ZrTeS4 in P2/m, sheet, 1 layer
functional: optB86b-vdW
electron affinity (EA): 4.87 eV

ordered EuSe0.5S1.5 in Imm2
functional: DFT-PBEsol
E_form: -1.49 eV per atom

Ba4Sr2Ca3 in C2/m
functional: HISS
mean density of states in a window of roughly ±0.2 eV centred on E_F: 1.322 states/eV per atom

RhPd3Te6 in R3, Br substituting for Te (Br_Te) (site 2 of 2), 1 in 18
functional: DFT (r2SCAN)
mean density of states in a window of roughly ±0.4 eV centred on E_F: 0.531 states/eV per atom